Compound	System	Theory	Remark	q<sub>Bader</sub>(attacked S) [e]	Leaving S Bader charge [e]
amorphous GeS2	reaction S-S + HCl → S-Cl + H-S of one molecule with one S-S bond, at one 2.06 Å bond picked for a low transition state, with the attacked S bonded to 1 S and 1 Ge, and the leaving S to 2 S at an angle of 107° to the bond, before the molecule comes	r2SCAN+rVV10	a learned potential made the glass	-0.35	0.02